- Ir₂Pt₇ (P3̄1m, No. 162): DFT-LDA density of states N(E) averaged over approximately E_F ± 0.2 eV 1.628 states/eV per atom
- ordered Ge₁.₅Si₁.₅C₂ (Imm2, No. 44), +2.25% shear, axes [010] and [100]: OFR2 density of states N(E) averaged over approximately E_F ± 0.2 eV 0.126 states/eV per atom
- NiCu (C2, No. 5): rSCAN density of states N(E) averaged over approximately E_F ± 0.2 eV 0.819 states/eV per atom, largest atomic spin magnetic moment 0.431 μB
- MgHf2Pt4Zn (R-3m): vdW-DF-cx density of states N(E) averaged over approximately E_F ± 0.2 eV 0.490 states/eV per atom